Calculated properties

[r²SCAN + SOC] Mo4Cr5 in I4/mmm: orbital magnetic moment of molybdenum with spins along c = -0.007 μ_B, molybdenum orbital moment m_orb for S ∥ a = -0.006 μ_B
[r²SCAN + SOC] MnCo₃As₄ in P2/m: Mn orbital moment for magnetization along the b axis = 0.022 μ_B, Mn orbital moment for magnetization along [0.04 0 1] = 0.024 μ_B
[r²SCAN + SOC] Cr2GeC in R-3m: orbital magnetic moment of chromium with spins along c = -0.014 μ_B, orbital magnetic moment of germanium with spins along c = 0.003 μ_B, chromium orbital moment m_orb for S ∥ a = -0.007 μ_B, germanium orbital moment m_orb for S ∥ a = -0.001 μ_B
[r²SCAN + SOC] CaMnFeC₂ in I-4m2: orbital magnetic moment of manganese with spins along c = 0.017 μ_B, orbital magnetic moment of iron with spins along c = 0.019 μ_B, manganese orbital moment m_orb for S ∥ a = 0.016 μ_B